{"formula": "WF6 adsorbed on amorphous SiO2 with 4.1 Si-CH3 per nm²", "case": "coverage 0.69 per nm², intact", "xc": "ωB97M-V//r2SCAN+rVV10", "remark": "not checked against measurements; one small patch, and a learned potential made the glass", "E_slab+ads − E_slab − E_ads,free [eV]": -0.46}